ZrPtS4, sheet, -2% uniaxial strain in its plane, at right angles to a shortest lattice vector; SevenNet-0 (machine-learned potential); E(ε) − E(0): 1.507 meV/atom; σ2D (uniaxial, tensile positive): -0.666 N/m
trigonal Cd5HgS6 (P3m1, no. 156), +3.38% shear strain between [0001] and [11-20]; Stillinger-Weber (force field); E(ε) − E(0): 3.120 meV/atom; stress in shear: 1.178 GPa
orthorhombic Fe3Pt4Ni5 (Amm2, no. 38), +4.5% biaxial strain in the (010) plane, other dimensions held; PET-OMat-S (machine-learned potential); E(ε) − E(0): 66.00 meV/atom; mean biaxial stress (tension positive): 16.74 GPa
orthorhombic HfTi3Si8 (C222, no. 21), +2% biaxial strain in the (001) plane; PET-MAD-S 1.6 (machine-learned potential); E(ε) − E(0): 10.52 meV/atom; mean biaxial stress (tension positive): 5.603 GPa
orthorhombic Bi2Se3 (Pnma, no. 62), -2.4% biaxial strain in the (010) plane; PBE+D3(BJ); E(ε) − E(0): 6.667 meV/atom; mean biaxial stress (tension positive): -1.692 GPa
orthorhombic tridymite (SiO2) (C2221, no. 20), +3% uniaxial strain along [010]; CHGNet 0.3.0 (machine-learned potential); E(ε) − E(0): 1.731 meV/atom; uniaxial stress (tension positive): 1.127 GPa
rhombohedral InGaZnO4 (R3m, no. 160), +3% uniaxial strain along [0001]; CHGNet 0.3.0 (machine-learned potential); E(ε) − E(0): 4.684 meV/atom; uniaxial stress (tension positive): 4.201 GPa
trigonal AuCoAs2 (P-3m1, no. 164), +3% biaxial strain in the (10-10) plane; PET-MAD-S 1.6 (machine-learned potential) (remark: doubtful: the cell's symmetry or starting geometry may have kept it from a lower structure); E(ε) − E(0): 8.261 meV/atom
orthorhombic CdInAlO4 (Imma, no. 74), +2.4% biaxial strain in the (001) plane, other dimensions held; PET-OMat-S (machine-learned potential); E(ε) − E(0): 12.39 meV/atom; mean biaxial stress (tension positive): 6.270 GPa
tetragonal LaNiBN (P4/nmm, no. 129), +2.4% biaxial strain in the (110) plane; CHGNet 0.3.0 (machine-learned potential); E(ε) − E(0): 7.402 meV/atom; mean biaxial stress (tension positive): 3.227 GPa
GeSi3 (P3m1), -1.6% uniaxial strain along [0001]; MACE-MPA-0 (machine-learned potential); E(ε) − E(0): 3.055 meV/atom; uniaxial stress (tension positive): -2.886 GPa
cubic CuRh2O4 (Fd-3m, no. 227), +0.5% biaxial strain in the (001) plane; MACE-MPA-0 (machine-learned potential); E(ε) − E(0): 0.142 meV/atom; mean biaxial stress (tension positive): 0.405 GPa